| Compound | Symmetry | System | Method | Remark | Result |
|---|---|---|---|---|---|
| Co3 Fe1 Ni12 | P4/mmm | - | v2-sregTM | - | density of states within about 0.4 eV of the Fermi energy 1.037 states/eV per atom; spin polarisation near the Fermi level -70.83 %; largest atomic spin magnetic moment 2.889 μB |
| Co2 Ge1 Mo1 Si2 Ti3 | Imm2 | - | PBEsol | - | density of states within about 0.4 eV of the Fermi energy 0.575 states/eV per atom; ΔE relative to the Pm configuration 1.664 meV per atom |
| ordered Hf0.5Zr0.5SeTe | P-3m1 | - | r2SCAN+D3(BJ) | - | density of states within about 0.4 eV of the Fermi energy 0.167 states/eV per atom |
| Ta7 Zn6 | R-3m | - | PBEsol | - | density of states within about 0.4 eV of the Fermi energy 0.501 states/eV per atom |
| Gd9ZnGa2 | Cmmm | - | PBEsol+U | - | density of states within about 0.4 eV of the Fermi energy 1.071 states/eV per atom; spin polarisation near the Fermi level 8.67 %; largest atomic spin magnetic moment 7.747 μB |
| Co8 In3 Mn4 Zn1 | Pm-3m | - | HISS | - | density of states within about 0.4 eV of the Fermi energy 0.260 states/eV per atom; spin polarisation near the Fermi level -20.36 %; largest atomic spin magnetic moment 4.083 μB |
| γ-GeTe | Pnma | at 1 GPa | LDA | - | density of states within about 0.4 eV of the Fermi energy 0.186 states/eV per atom |
| Fe3 Ni6 Pd1 Pt2 | Pmm2 | at 10 GPa | PBEsol | - | density of states within about 0.4 eV of the Fermi energy 0.933 states/eV per atom; spin polarisation near the Fermi level -55.82 %; largest atomic spin magnetic moment 3.014 μB |
| As2 Ni8 P1 | C2/m | +0.8% (001) biaxial strain | PBEsol | - | density of states within about 0.4 eV of the Fermi energy 0.565 states/eV per atom; E_strained − E_unstrained 1.004 meV per atom; direction-averaged in-plane stress σip (positive for tension) 1.754 GPa |
| ordered Hf0.5Ti0.5Ag5 | I4/mmm | - | optB88-vdW | - | density of states within about 0.4 eV of the Fermi energy 0.578 states/eV per atom |
| Al1 B5 N3 Sb3 | Amm2 | - | HSE06 | doubtful | density of states within about 0.4 eV of the Fermi energy 0.145 states/eV per atom |
| Sc8ZrP6 | R-3 | at 1.5 GPa | TASK | - | density of states within about 0.4 eV of the Fermi energy 0.390 states/eV per atom |